Computed values

1. Ir: DFT-PBE density of states N(E) averaged over approximately EF ± 0.4 eV 1.001 states/eV per atom, G_Hill 220.8 GPa, VRH-averaged elastic modulus E 547.6 GPa, C11 587.1 GPa, C12 233.5 GPa, C44 256.1 GPa; vs experimental value: shear modulus 210 GPa (fcc), Young's modulus 517 GPa, C11 580 GPa (fcc, 298 K), C12 242 GPa (fcc, 298 K), C44 256 GPa (single crystal, 300 K)